First-principles data

rock-salt MgS (space group Fm-3m), bands: hse06, direction: fastest, kelvin: 600, field: 100, length: 50, alpha: 0 by ensemble Monte Carlo (on r²SCAN's valleys corrected by HSE06, with an input set by hand) (remark: with an input chosen by hand) -> electron peak velocity v_peak at 600 K 1.47 10⁷ cm/s, applied field at 600 K needed to bring electrons to 90% of their highest drift velocity 250 kV/cm, electron vd at 100 kV/cm, 600 K 0.48 10⁷ cm/s, average energy per electron at 600 K in an electric field of 100 kV/cm 0.090 eV, average electron transit velocity for the first 50 nm traveled in a 100 kV/cm field at 600 K 0.45 10⁷ cm/s, longitudinal electron mobility (∥ E, Monte Carlo, 600 K) 50 cm²/(V s)
MgGa₂S₄ (magnesium gallium sulfide) (space group Fd3̄m), bands: hse06, direction: fastest, kelvin: 600, field: 100, length: 50 by ensemble Monte Carlo (on r²SCAN's valleys corrected by HSE06) -> electron peak velocity v_peak at 600 K 0.94 10⁷ cm/s, applied field at 600 K needed to bring electrons to 90% of their highest drift velocity 220 kV/cm, electron vd at 100 kV/cm, 600 K 0.44 10⁷ cm/s, average energy per electron at 600 K in an electric field of 100 kV/cm 0.098 eV, average electron transit velocity for the first 50 nm traveled in a 100 kV/cm field at 600 K 0.43 10⁷ cm/s, longitudinal electron mobility (∥ E, Monte Carlo, 600 K) 47 cm²/(V s)
β-Si3N4 (space group P63/m), bands: hse06, direction: fastest, kelvin: 600, field: 100, length: 50 by ensemble Monte Carlo (on r²SCAN's valleys corrected by HSE06) -> electron peak velocity v_peak at 600 K 1.56 10⁷ cm/s, applied field at 600 K needed to bring electrons to 90% of their highest drift velocity 300 kV/cm, percentage fall in electron velocity from its maximum on doubling the field at 600 K 8 %, electron vd at 100 kV/cm, 600 K 0.72 10⁷ cm/s, average energy per electron at 600 K in an electric field of 100 kV/cm 0.102 eV, average electron transit velocity for the first 50 nm traveled in a 100 kV/cm field at 600 K 0.69 10⁷ cm/s
ZnBe₄O₅ (zinc beryllium oxide) (space group P2₁), bands: hse06, direction: fastest, kelvin: 600, field: 100, length: 50 by ensemble Monte Carlo (on r²SCAN's valleys corrected by HSE06) -> electron peak velocity v_peak at 600 K 1.84 10⁷ cm/s, applied field at 600 K needed to bring electrons to 90% of their highest drift velocity 1100 kV/cm, electron peak-velocity field at 600 K 1600 kV/cm, percentage fall in electron velocity from its maximum on doubling the field at 600 K 26 %, electron vd at 100 kV/cm, 600 K 0.37 10⁷ cm/s, average energy per electron at 600 K in an electric field of 100 kV/cm 0.084 eV
CdSiP₂ (space group I4̄2d), bands: hse06, direction: fastest, kelvin: 600, field: 100, length: 50 by ensemble Monte Carlo (on r²SCAN's valleys corrected by HSE06) -> electron peak velocity v_peak at 600 K 0.75 10⁷ cm/s, applied field at 600 K needed to bring electrons to 90% of their highest drift velocity 43 kV/cm, percentage fall in electron velocity from its maximum on doubling the field at 600 K 11 %, electron vd at 100 kV/cm, 600 K 0.72 10⁷ cm/s, average energy per electron at 600 K in an electric field of 100 kV/cm 0.330 eV, average electron transit velocity for the first 50 nm traveled in a 100 kV/cm field at 600 K 1.03 10⁷ cm/s